amorphous Ga-Zn oxide (Ga:Zn = 2:1), O atom (bonded to 3 Ga; 3.22 Å from the defect) at an O vacancy with two H 3.4 and 5.8 Å away (charge +2; as one H on metal and a hydroxyl; the missing O was bonded to 2 Ga and 1 Zn; the metals nearest to the vacant site are Ga at 1.7 Å, Ga at 2.0 Å, Zn at 2.2 Å, Ga at 3.3 Å and Zn at 3.4 Å) / r2SCAN (remark: such values missed their lab check; a learned potential made the glass; includes a lasting rearrangement of the glass) / NQCC C_Q for ¹⁷O: 6.14 MHz / asymmetry parameter η of the electric field gradient tensor: 0.29
aqueous SiH(OH)2-SiH3 + H2O reaction assisted by NH3 (Si–Si cleavage in a cluster model of silicon), 3 added explicit waters, c(etchant) = 1 mol/L, along the associative path / ωB97M-V/SMD//B3LYP-D4 (remark: this method missed its lab check) / electronic energy of the third intermediate, bond-cleaved species carrying a new group on the central atom, measured from the separated reactants: -52.6 kJ/mol / ΔEel(TS4, H transfer) vs. separated reactants: -39.4 kJ/mol / Eel(product complex) − Eel(separated reactants): -152.8 kJ/mol
CH3 on I/Mo(321) at an I precoverage of 6.3 atoms/nm², slab cell with a surface area of 1.11 nm² / r²SCAN+rVV10//rev-vdW-DF2 (remark: the same calculation in rev-vdW-DF2 missed its lab check on clean surfaces) / adsorption energy E_ads (negative = bound): -2.10 eV / change in adsorption energy relative to the clean surface (positive = weaker binding): 0.73 eV
surface reaction CHCHCC_ads → CHCC_ads + CH_ads at the Si/Ti-terminated (0001) surface of Ti5Si3 / rev-vdW-DF2 (remark: this method missed its lab check; the program warned about an electronic state; a much lower path may exist) / activation energy from the adsorbed reactant: 1.56 eV